Simulation summary

DFT (PBEsol) gives In2Al2PSb3 (space group Pmm2) a bulk elastic modulus of 53 GPa.
r2SCAN meta-GGA predicts that Sr2NiCuSb2 (space group P-6m2) (remark: doubtful) has a c-axis ρe-ph at 300 K of 675.0 μΩ·cm.
DFT (PBEsol) predicts that AgCuAl2S4 (space group I-42m) has a formation energy from the elements of -0.77 eV per atom.
DFT (PBEsol) gives Lu2ScInGaN5 (space group Imm2) a formation energy from the elements of -1.12 eV per atom.
AM05 gives NbB4 (space group Immm) (in the CrB4 lattice) an electronic DOS in a window of about ±0.2 eV centered on the Fermi energy of 0.235 states/eV per atom.
DFT (PBEsol) predicts that SrGeNb2O8 (space group C2/m) has a lowest Γ-point phonon frequency excluding acoustic modes (imaginary reported as negative) of 62.83 1/cm.
r2SCAN meta-GGA predicts that IrCu (space group Pm-3m) has an atomic volume of 12.8 Å³ per atom.
MACE-MPA-0 (machine-learned potential) gives Ni2CuIn3 (space group Cmmm) a formation energy from the elements of -0.13 eV per atom.